Calculated properties

compound, symmetry, system, functional, remark, result
"OH-covered SiO2 (0001) surface (α-quartz model) with 9.7 silanediol-type hydroxyls per nm², counted as OH", -, "etch step (*O)SiF3 + HF(g) + HF(g) → *OH + HF(g) + SiF4(g) (HF breaking the last Si-O back bond, with a second HF as the proton's relay; once the site has reacted with 1 HF), 1.44 nm² surface cell", RPBE//r²SCAN+rVV10, r2SCAN+rVV10 missed its lab check on barriers; a higher saddle may lie on the way; other bonds change too; the saddle covers only a later part of the step, "activation energy from the adsorbed state 1.24 eV; transition state energy with respect to the separated reactants 0.91 eV; effective activation energy Ea,eff (largest uphill climb from any state to a later one, desorption included) 1.24 eV"
aluminum nitride (AlN), -, "defect pair of a C dopant on a N site and a Si dopant on an Al site (CN–SiAl), charge +1, spin 1/2, about Cs symmetry, nucleus: Si with 3 N at 1.78 Å and 1 C at 1.82 Å, part of the defect, 1.82 Å from the atom with the most spin", DD-PBE0 on HSE06 geometries, the isotropic part lacks core polarization, isotropic part of the ²⁹Si hyperfine tensor 28.3 MHz; silicon-29 dipolar hyperfine coupling constant (A∥ − A_iso)/2 -0.31 MHz
magnesium oxide (MgO), -, "defect pair of a Li dopant on a Mg site and a N dopant on an O site (LiMg–NO), lowest-energy structure taken separately for each charge", HSE06, the supercell may bias an open shell's anisotropy; not checked against measurements, "Fermi level above EV at which the stable charge state changes between +3 and 0, for a hydrostatic volume change of -1.5% 1.183 eV; Fermi level above EV at which the stable charge state changes between +3 and 0, for a hydrostatic volume change of +1.5% 1.312 eV; (+3/0) transition level above the valence band maximum under -2% biaxial (001) in-plane strain, for the lowest-energy orientation 1.085 eV; (+3/0) transition level above the valence band maximum under +2% biaxial (001) in-plane strain, for the lowest-energy orientation 1.351 eV; (+3/0) charge transition level above the VBM at -1% strain under uniaxial stress along [110], most favorable defect orientation 1.197 eV; (+3/0) charge transition level above the VBM at +1% strain under uniaxial stress along [110], most favorable defect orientation 1.244 eV"
an intermediate of the gas-phase ligand exchange TaH(CH3)2Cl2 + BH3 → TaH2(CH3)Cl2 + BH2CH3, -, "singlet, with both the old and the new bonds", ωB97X-D3(BJ), -, B–C separation for the bond created by the reaction 1.64 Å; Mayer bond order (MBO) of the B–C bond created during the reaction 0.93
gaseous Ge(OH)(iPr-amd), -, "name: (N,N'-diisopropylacetamidinato)(hydroxo)germanium", ωB97X-D3(BJ), -, ZPVE 7.063 eV
H interstitial in amorphous In-Ga-Sn-O (In:Ga:Sn = 4:1:1), -, 155-atom model no. 5, r²SCAN + transition-state theory, "a learned potential made the glass; the activation energy is too high, to judge by measurements on In-Ga-Zn oxides", "effective activation energy of defect diffusion, charge state +1, 100 to 400 °C 1.42 eV; log₁₀(D₀ / cm² s⁻¹) for charge state +1, 100–400 °C -1.1"
α-alumina, -, "Sc dopant on an Al site (ScAl), spin state with total moment 0 μB for defect charge 0 and 1 μB for defect charge -1", HISS, such values missed their lab check, vertical photoionization energy for electron emission from charge state -1 2.50 eV; vertical emission energy for radiative hole capture at charge state -1 6.95 eV; vertical photoionization energy for hole emission from charge state 0 9.43 eV
aluminum antimonide (AlSb), "F-43m, no. 216", "gallium on the aluminum sublattice at the Al-core 90° Shockley partial dislocation, Burgers vector 1/6⟨112⟩, line along ⟨110⟩, glide plane (111), core structure: glide set, with the double-period reconstruction, one defect per 17.5 Å of line", HSE06 on r²SCAN geometries, not checked against measurements, "equilibrium charge state q at the dislocation core for EF = E_VBM + Eg/2 0.00 e; stable q (bulk site, EF − EV = Eg/2) 0.00 e"
CO(ads) on Ir(100), -, surface cell area 1.19 nm², r²SCAN+rVV10//rev-vdW-DF2, -, average adsorption energy per adsorbate at a coverage of 0.8 nm⁻² (negative if bound) -2.48 eV; average adsorption energy per adsorbate at a coverage of 3.4 nm⁻² (negative if bound) -2.53 eV; average adsorption energy per adsorbate at a coverage of 6.7 nm⁻² (negative if bound) -2.56 eV; average adsorption energy per adsorbate at a coverage of 8.4 nm⁻² (negative if bound) -2.46 eV; average adsorption energy per adsorbate at a coverage of 10.1 nm⁻² (negative if bound) -2.40 eV; average adsorption energy per adsorbate at a coverage of 11.8 nm⁻² (negative if bound) -2.27 eV
"Si(100)-(2×1), with one NH2 and one H on each dimer, and every NH2 on the same side of the row", -, "band of the Hf-Cl stretch of Cl bonded to Hf (the lower in wavenumber of 2 such; one mode per cell) at the reacting site after the step N-H* + HfCl4 → N-HfCl3* + HCl, 1.2 nm² cell", PBEsol, the product may have lower forms, average bond length for the stretching mode 2.403 Å
"*RhCl3 → *RhCl2 + *Cl on C2H5*-precovered Rh(111), 5.0 C2H5* nm⁻²", -, surface cell area 1.01 nm², optB88-vdW//rev-vdW-DF2, "the same calculation in rev-vdW-DF2 missed its lab check on clean surfaces' barriers; no saddle, and the path may rise further", E_max of the proposed path vs. gas-phase reactant -3.47 eV
"hydroxylated wurtzite ZnO(0001), with 5.6 bridging OH per nm²", -, "ordered monolayer of the aminosilane C12H29NSi (O-H* + R-SiMe2(NMe2) → O-SiMe2R* + HNMe2, R = octyl), 2.22 molecules per square nanometre, with 2 in the computational cell", rev-vdW-DF2, the polar slab has an unscreened field, "number of gauche defects in the chains 0 per cell; average number of bonds between adsorbate and surface, Nb 1 per molecule; mean bonding distance between silicon in the molecule and oxygen in the surface 1.65 Å"
reaction CH3C(CH2)C(CH3)CH3* → dmbd* + H* on Al/Ru-terminated RuAl(110), -, "dmbd: 2,3-dimethylbutadiene", optB88-vdW//rev-vdW-DF2, the same calculation in rev-vdW-DF2 missed its lab check, forward activation barrier from the adsorbed reactant 0.15 eV
dissociation of adsorbed Ti(CH3)Cl3 into adsorbed Ti(CH3)Cl2 and Cl on the Si-terminated C54-TiSi2(111) surface precovered with 3.7 N(CH3)2/nm², -, surface cell area 1.36 nm², rev-vdW-DF2, "this method missed its lab check on clean surfaces' barriers; the barrier may be far too high, as the path may not begin at the reactant's lowest pose; the saddle has no imaginary mode on a rigid slab; the surface itself rearranges; the layer rearranges into a higher form than its reference, and a lower one may exist", forward activation barrier from the adsorbed reactant 1.29 eV; TS energy vs. gas-phase reactant 0.74 eV
amorphous In-Ga-Zn oxide (In:Ga:Zn = 1:1:2), -, "O atom (bonded to 1 Ga and 3 Zn; 3.66 Å from the defect) at interstitial H (charge +1; as a hydroxyl; nearest metals Ga at 2.5 Å, In at 2.6 Å, In at 2.7 Å, Ga at 2.9 Å and Zn at 3.0 Å)", r2SCAN, "not checked against measurements; a learned potential made the glass; without the cell's charged background, about 0.2 eV higher per unit of positive charge; with the core hole its sign may differ", O 1s BE shift (initial state only) vs. mean O BE of the defect-free film 0.15 eV; initial-state O 1s core-level binding energy shift relative to the same atom in the defect-free structure 0.37 eV
non-crystalline In-Zn oxide of metal composition In:Zn = 1:3, -, "O atom (neighbours Zn at 1.87 Å (which has 4 O), Zn at 1.92 Å (4 O), Zn at 1.96 Å (4 O); 3.88 Å from the defect) at an O vacancy holding one H (charge -1; as H on metal; the missing O was bonded to 1 In and 3 Zn; nearest metals In at 1.5 Å, Zn at 1.8 Å, Zn at 1.9 Å, Zn at 2.2 Å and In at 3.3 Å)", HSE06 on r²SCAN geometries, "such values missed their lab check; a learned potential made the glass; it may ionize in a larger cell; metals trap two of the electrons, and in HSE06 such forms are almost never as stable as charge +1", NQCC C_Q for ¹⁷O 4.38 MHz; η (EFG) 0.65